Calculated properties

We ran PET-OMat-S (machine-learned potential) on RuGe in F$\bar{4}$3m and found that its volume is 20.8 Å³ per atom. We ran PBE on In$_{3}$AlGaN$_{2}$P$_{3}$ in Cm and found that its mean distance from the P site to its 4 nearest neighbours is 2.486 Å. When rock-salt AgCl in Fm-3m (on the lattice of NaCl) is calculated with r2SCAN, the mean distance to the nearest neighbour is 2.793 Å and the mean distance from the Ag site to its 6 nearest neighbours is 2.793 Å. We ran MACE-MPA-0 (machine-learned potential) on CoPt$_{2}$RuSi$_{8}$ in P4mm and found that its lowest optical phonon at the zone centre (negative if imaginary) is 31.43 cm⁻¹. When SnSi$_{11}$ in C222 is calculated with r2SCAN, the volume is 16.3 Å³ per atom. We ran rev-vdW-DF2 on PbSiPAs in R3m (remark: doubtful) and found that its density of states within about 0.2 eV of the Fermi level is 0.296 states/eV per atom. When LiNi$_{6}$O$_{6}$F in I4/mmm is calculated with PBE+U, the net magnetic moment is 0.00 μB per atom. When unstrained BPO4 (I-4) is measured, the density is 2.81 g/cm³. When BPO4 in I222 (+3% uniaxial strain along [100]) is calculated with PBE+D3(BJ), the density is 2.382 g/cm³, the mean distance to the nearest neighbour is 1.533 Å, the shortest distance from B to its first shell of neighbours is 1.523 Å, the longest distance from B to its first shell of neighbours is 1.523 Å and the mean transverse strain is 3.865 %.